First-principles data

| Crystal | System | Theory | Remark | Solution energy (taking up rutile TiO2 and giving off monoclinic ZrO2) [eV per Ti] |
|---|---|---|---|---|
| isolated slab with 6 metal-atom layers built from bulk ferroelectric Pca21 ZrO2 in the (001) orientation | polar axis c, 1×2 cell, with 2 × (OH⁻ added on the positive face and H⁺ added on the negative face), doped with 1 Ti for Zr per 53 Å² cell, dopants in the middle layers | LDA on r2SCAN+rVV10 geometries | not checked against measurements | 0.306 |